First-principles data

| crystal | symmetry | case | method | lowest zone-centre optic mode frequency (negative when imaginary) [cm^-1] |
|---|---|---|---|---|
| CuHg2AlTe4 | Cm, monoclinic | - | PBEsol | 18.50 |
| K2BaTa2O7 | I4/mmm | at 16 GPa | MACE-MPA-0 (machine-learned potential) | 71.35 |